First-principles data

With transition-state theory on optB88-vdW//r²SCAN+rVV10, we obtain for the reaction [C6H6N]* + Mo(PhEt)2 → [C6H6N]Mo(PhEt)* + PhEt (Mo(PhEt)2 = bis(ethylbenzene)molybdenum) at a full inhibitor layer of aniline (bound by aniline + OH* → C6H6N* + H2O; 4.5 per nm²), less one molecule per cell, on a-Al2O3 with an OH site density of 7.2 sites/nm² (1.11 nm² cell, gas at 10 Pa) (remark: not checked against measurements; from a constrained structure, not a true saddle; one patch of a glass that a learned potential made; the constraint may raise the top; the slab has a lower form; with estimated vibrations) a lg(r_net / s⁻¹) per site, competing pathways excluded, T = 150 °C of -33.9, a lg(r_net / s⁻¹) per site, competing pathways excluded, T = 250 °C of -27.9 and a lg(r_net / s⁻¹) per site, competing pathways excluded, T = 350 °C of -23.8. Calculations on NEt3 adsorbed on amorphous SiO2 with 4.1 OH per nm² (coverage 0.69 per nm², reacted: C6H16N (with H from the surface, unbound)) with rev-vdW-DF2//r²SCAN+rVV10 (remark: the same calculation in r2SCAN+rVV10 missed its lab check; one small patch, and a learned potential made the glass; the surface is metastable, as it has a lower form; other products may be lower) yield a ΔE_ads, reactive, from the gas phase (exothermic < 0) of -1.50 eV. With RPBE on r²SCAN geometries, we obtain for amorphous Ru50Ta50 with one added In atom (relaxed from the largest voids, mean over sites) (remark: the same calculation in r2SCAN missed its lab check; a learned potential made the glass; some hops don't start from their lowest state; single hops understate the barrier to diffusion) a lowest hopping barrier (single jump) of 1.55 eV. Calculations on B_i in yttrium aluminum garnet (Y3Al5O12) with hybrid DFT (HSE06) (remark: a lower state may be missing; the host's gap may be too narrow; this method missed its lab check) yield a (+1/+3) thermodynamic transition level above the valence band edge of 4.61 eV and a (+1/+3) thermodynamic transition level below the conduction band edge of 1.68 eV. With transition-state theory on r²SCAN+rVV10, we obtain for ethanol adsorbed on a-TiO2 with an OH site density of 4.1 sites/nm² (1.46 nm² cell) (remark: not checked against measurements; one patch of a glass that a learned potential made) an Arrhenius activation energy for molecular desorption (250 °C) of 1.13 eV, a log10 A (s⁻¹), molecular desorption, 250 °C of 17.7, a common logarithm of k_des in s⁻¹ for the molecularly adsorbed species leaving intact at 150 °C of 4.1, a common logarithm of k_des in s⁻¹ for the molecularly adsorbed species leaving intact at 250 °C of 6.7, a common logarithm of k_des in s⁻¹ for the molecularly adsorbed species leaving intact at 350 °C of 8.5 and a common logarithm of k_des in s⁻¹ for the molecularly adsorbed species leaving intact at 450 °C of 9.7. Calculations on gaseous Sn(acac) (name: (acetylacetonato)tin) with CCSD(T)//ωB97X-D3(BJ) (remark: not checked against measurements; a ground state's spin is unsure) yield an electron affinity (adiabatic) of 0.53 eV and an anion VDE of 0.84 eV. With PBEsol ΔSCF on r²SCAN+rVV10 geometries, we obtain for an O atom (bonded to 3 Ru of the surface) of adsorbed atomic O on Ru(0001) slab with an ordered (2×2) overlayer of O adatoms in threefold hcp positions (¼ monolayer) (coverage 0.99 per nm²) (remark: not checked against measurements; a bond of the surface opens) an oxygen 1s core-electron binding energy shift (ΔCEBE) from O bonded to 2 H in gaseous H2O, after addition of the work function of the surface without adsorbate of -4.20 eV. Calculations on B2H6 adsorbed on Si(100)-(2×1) with H-Si-Si-H surface dimers (one H per dimer atom) (1.18 nm² cell, gas at 10 Pa) with transition-state theory on ωB97M-V//r²SCAN+rVV10 (remark: not checked against measurements) yield a log10 of the fractional coverage of physisorbed or chemisorbed intact molecules in equilibrium with the gas at 250 °C, not counting reactions of -8.3. Calculations on the Li + Cl system (two neutral atoms in free space) (lowest electronic state found, spin-unrestricted) with scalar-relativistic r²SCAN yield a difference between the numbers of majority- and minority-spin electrons at 0.35 Å of 0.00, a difference between the numbers of majority- and minority-spin electrons at 0.4 Å of 0.00, a difference between the numbers of majority- and minority-spin electrons at 0.45 Å of 0.00, a difference between the numbers of majority- and minority-spin electrons at 0.5 Å of 0.00, a difference between the numbers of majority- and minority-spin electrons at 0.6 Å of 0.00 and a difference between the numbers of majority- and minority-spin electrons at 0.7 Å of 0.00. With transition-state theory on optB88-vdW//r²SCAN+rVV10, we obtain for the reaction Mo(NMe2)4 → Mo(NMe2)3* + NMe2* (Mo(NMe2)4 = tetrakis(dimethylamido)molybdenum) at a full inhibitor layer of bis(dimethylamino)dimethylsilane (bound by SiMe2(NMe2)2 → SiC6H17N2* + ½ H2; 2.0 per nm²) on bare Mo(110) (1.54 nm² cell, gas at 10 Pa) (remark: not checked against measurements; a product has no bond to the surface, and might desorb; an unconfirmed saddle; its electronic state is in doubt; the inhibitors move aside, over an unknown barrier; the product can fall back, so it assumes a further step that takes 1 s; with estimated vibrations) a lg(r_net / s⁻¹) per site, competing pathways excluded, T = 150 °C of -22.1, a lg(r_net / s⁻¹) per site, competing pathways excluded, T = 250 °C of -21.1 and a lg(r_net / s⁻¹) per site, competing pathways excluded, T = 350 °C of -20.5. Calculations on a Ga atom (neighbours O at 1.84, 1.84 and 1.84 Å; H at 1.64 Å; nearest metal Zn at 2.97 Å; 1.64 Å from the defect) at an O vacancy holding two H (charge 0; as two H on metals; the missing O was bonded to 2 In, 1 Ga and 1 Zn; nearest metals In at 1.6 Å, Ga at 1.8 Å, Zn at 2.7 Å, In at 3.3 Å and Ga at 3.8 Å) in a-InGaZnO (In:Ga:Zn = 1:3:2) with HSE06 on r²SCAN geometries (remark: such values missed their lab check; a learned potential made the glass; the structure isn't a minimum in HSE06; includes a lasting rearrangement of the glass) yield a C_Q (e²qQ/h) of ⁷¹Ga of 12.9 MHz and an electric field gradient asymmetry parameter of 0.34. With rev-vdW-DF2, we obtain for an adlayer of CH3O on Rh(111) (1.01 nm² cell) a WF at 7.9 per nm² of 3.99 eV, an adsorbate Bader charge, averaged over the adlayer, at 7.9 adsorbates/nm² of -0.43 e, a WF at 8.9 per nm² of 4.00 eV, an adsorbate Bader charge, averaged over the adlayer, at 8.9 adsorbates/nm² of -0.43 e, a WF at 9.9 per nm² of 3.79 eV and an adsorbate Bader charge, averaged over the adlayer, at 9.9 adsorbates/nm² of -0.44 e. With r²SCAN+rVV10, we obtain for an unsupported (101) slab of rutile SnO2 (space group P42/mnm) containing 6 cation layers (bare) (remark: the same calculation in HSE06 missed its lab check; the k-mesh can miss a band edge) an ionisation energy from the bulk band edge (mean of both faces) of 7.79 eV. Calculations on Si_Hf in HfZrO4 (space group Pc, no. 7) (polar orthorhombic phase, Hf and Zr in alternate (001) planes, charge +1, spin 1/2, about C1 symmetry) with hybrid DFT (HSE06) yield a total hafnium spin population of -0.02 electrons, a total oxygen spin population of 1.03 electrons, a total silicon spin population of 0.00 electrons and a total zirconium spin population of -0.01 electrons. Calculations on the reaction CF3CHCHC(CF3)O* → CF3CCHC(CF3)O* + H* on Al-terminated θ-CuAl2(001) with harmonic transition-state theory on optB88-vdW//rev-vdW-DF2 (remark: the same calculation in rev-vdW-DF2 missed its lab check on barriers; the surface itself rearranges) yield a common logarithm of the rate constant of the back reaction in s⁻¹ per site, at 300 °C and unit coverages of 5.9. Calculations on gaseous BCl2(NMe3)⁺ (singlet, cation of: dichloro(trimethylamine)boron) with ωB97X-D3(BJ) yield a zero-point energy E_ZP of 3.610 eV. With DFT (LDA), we obtain for a superlattice of alternating (001) layers of perovskite SrTiO3 and BaZrO3 (3 and 1 cation planes in turn, stress-free, space group Pc, pseudocubic axes a ≤ b) (remark: not checked against measurements; omits the quantum motion that keeps real SrTiO3 non-polar) a mean Ti polar displacement along the a axis of 0.091 Å, a mean Ti polar displacement ⟨u_b⟩ of 0.091 Å and a site-averaged Ti polar displacement δ_c of 0.045 Å. Calculations on perovskite-structured BaSnO3 ((110) film at +2% biaxial strain, space group Cmmm, pseudocubic axes a ≤ b, single domain at 0 K and fixed strain) with r²SCAN+rVV10 with PBEsol's Born charges and ε∞ (remark: not checked against measurements) yield a smallest principal static dielectric constant ε_s,min of 18.1, a principal static dielectric constant ε_2 (ε_1 ≤ ε_2 ≤ ε_3) of 21.1 and a largest eigenvalue of the static dielectric tensor of 22.7. Calculations on the Rh + Re system (two neutral atoms in free space) (lowest electronic state found, head-on collision, by centre-of-mass energy) with scalar-relativistic MP2 (remark: not checked against measurements; lacks spin-orbit coupling, which matters here; far from CCSD(T), as second order isn't enough) yield a closest-approach distance at 1 eV of 1.697 Å, a closest-approach distance at 3 eV of 1.654 Å and a closest-approach distance at 10 eV of 1.547 Å. Calculations on Au_i in 4H-SiC (net spin 1 μB at charge 0 and 0 μB at charge -1, in a metastable form at charge 0) with hybrid DFT (HSE06) (remark: one charge is never the lowest (negative U); such barriers missed their lab check, and real ones can be far lower) yield a classical electron-capture energy barrier from the crossing of the configuration-coordinate curves, initial charge 0 of 0.23 eV, a ΔE_b for e⁻ capture (Marcus), initial charge state 0 of 0.16 eV and a Marcus activation energy for hole capture by the defect in charge state -1 of 1.66 eV. With HSE06 on r²SCAN geometries, we obtain for an In atom (bonded to 6 O; 3.94 Å from the defect) at an O vacancy holding one H (charge +1; as H on metal; the missing O was bonded to 2 In and 2 Zn; nearest metals Zn at 1.9 Å, In at 2.0 Å, In at 2.4 Å, Zn at 2.5 Å and Zn at 3.8 Å) in InGaZnO4 in the amorphous state (remark: such values missed their lab check, which had only other elements; a learned potential made the glass) a ¹¹⁵In NQCC (C_Q) of -113 MHz. With DFT (r2SCAN), we obtain for Mn_i in zinc-blende SiGe (an ordered alloy, net spin 5 μB at charge +2 and 4 μB at charge +1) (remark: such energies were too low in their lab check) a vertical emission energy for radiative electron capture at charge state +2 of 0.66 eV and a vertical optical transition energy for hole ionization at q = +2 of 0.12 eV. Calculations on the reaction Ti(CH3CH(CH3)O)2(NH)* → Ti(CH3CH(CH3)OH)(CH3CH(CH3)O)N* on N/Ti-terminated TiN(100) with harmonic transition-state theory on r²SCAN+rVV10//rev-vdW-DF2 (remark: the same calculation in rev-vdW-DF2 missed its lab check on barriers) yield a base-10 logarithm of the forward reaction rate constant in s⁻¹ at 200 °C of -8.5, a base-10 logarithm of the forward reaction rate constant in s⁻¹ at 300 °C of -4.9, a base-10 logarithm of the forward reaction rate constant in s⁻¹ at 400 °C of -2.3 and a log10(k_−1/s⁻¹), reverse step, T = 300 °C of 10.8. With rev-vdW-DF2, we obtain for the reaction SiCH3* → CH3* + Si* on Si-terminated C54-TiSi2(111) (remark: the surface itself rearranges) a carbon-silicon distance in the activated complex (bond being broken) of 2.26 Å, a magnitude of the imaginary frequency at the transition state in the rigid-slab approximation of 277 cm^-1, a net atomic Bader charges summed over the adsorbate in the transition state of -0.45 e and a zero-point vibrational energy correction to the forward reaction barrier of -0.04 eV. With DFT (r2SCAN), we obtain for the (116)[1-10] symmetric tilt boundary (Σ19) in a bcc tungsten bicrystal a r_max of interstitial sites (site centre to nearest nucleus) of 2.26 Å. Calculations on the gas-phase reaction Rh(acac)(cod) → Rh(CH3)(cod) + CH3C(O)CHCO (acac: acetylacetonate, cod: 1,5-cyclooctadiene) with transition-state theory on r²SCAN-D4//PBE0-D3(BJ) with Lindemann falloff (remark: the same calculation in ωB97M-V missed its lab check on main-group rates; the saddle lies below the separated products; a bond opens before this saddle, over an unknown barrier) yield a decadic logarithm of the maximum rate coefficient in s⁻¹ at 300 °C in 100 Pa of N2 of -6.1. Calculations on a Cl atom (bonded to Mo, and to Ir of the surface; one of 2 alike) of intact adsorbed MoO2Cl2 on Ir(111), with a quarter layer of O in fcc hollows (2×2) (coverage 0.98 per nm²) with PBEsol ΔSCF on r²SCAN+rVV10 geometries (remark: its lab check passed, but had no case like this; a bond of the surface opens) yield a Cl 2p3/2 core-level binding energy relative to E_F (calibrated against one experimental peak) of 198.43 eV. With harmonic transition-state theory on optB88-vdW//rev-vdW-DF2, we obtain for the reaction Co(tmeda)* → Co(CH3N(CH3)CH2CHN(CH3)CH3)* + H* on Si-terminated CoSi2(111) (tmeda: tetramethylethylenediamine) (remark: the same calculation in rev-vdW-DF2 missed its lab check on barriers; the barrier may be too low, as DFT didn't follow the whole path) a base-10 logarithm of the forward reaction rate constant in s⁻¹ at 200 °C of 4.0, a base-10 logarithm of the forward reaction rate constant in s⁻¹ at 300 °C of 5.6, a base-10 logarithm of the forward reaction rate constant in s⁻¹ at 400 °C of 6.8 and a common logarithm of the rate constant of the back reaction in s⁻¹ per site, at 300 °C and unit coverages of 4.7. With r²SCAN + Landauer transport, we obtain for the Σ59 (7-13)[11-2] symmetric tilt grain boundary in rock-salt ZrN (remark: this method missed its lab check on pure metals' clean boundaries; may not be converged) an area-specific resistance of 1.58 fΩ m², an average electron reflection coefficient of 63.5 % and a Landauer conductance divided by cross-sectional area of 0.4018 ×10¹⁵ S/m². Calculations on the Se + Au system (two neutral atoms in free space) (lowest electronic state found, spin-unrestricted) with scalar-relativistic r²SCAN yield a difference between the numbers of majority- and minority-spin electrons at 0.4 Å of 1, a difference between the numbers of majority- and minority-spin electrons at 0.45 Å of 1, a difference between the numbers of majority- and minority-spin electrons at 0.5 Å of 1, a difference between the numbers of majority- and minority-spin electrons at 0.6 Å of 1, a difference between the numbers of majority- and minority-spin electrons at 0.7 Å of 1 and a difference between the numbers of majority- and minority-spin electrons at 0.8 Å of 1. Calculations on the gas-phase dissociative electron attachment e⁻ + Ta(OEt)5 → Ta(OEt)4 + OEt⁻ with B2GP-PLYP-D3(BJ)//ωB97X-D3(BJ) (remark: not checked against measurements) yield a minimum energy thermochemically required for the reaction at 0 K of 3.02 eV. With PBEsol on rescaled r²SCAN geometries, we obtain for a free-standing 0.59 nm diameter [111] nanowire of Al (space group Fm-3m, no. 225) (12 atoms per repeat, 300 K, current along the wire) (remark: not checked against measurements; partly reconstructed from the ideal cut; gapped, so only thermal carriers conduct and the value is very unsure) a G_ball of 0.0060 G₀, a ballistic conductance normalised to cross-sectional area of 0.0017 ×10¹⁵ S/m², a per-area ballistic conductance ratio (G/A)/(G/A)_bulk of 0.0011 and a σ/σ_bulk (same constant τ) of 0.0002.